Simulation summary

formula	space group	system	functional	He LVM energy (lowest of 3 modes, fixed host) [meV]	He LVM energy (middle of 3 modes, fixed host) [meV]	highest vibrational mode energy ħω of He (host atoms fixed) [meV]
orthorhombic ZrSi2	#63	He_i center, most stable site, He next to 5 Si	r2SCAN	80	81	88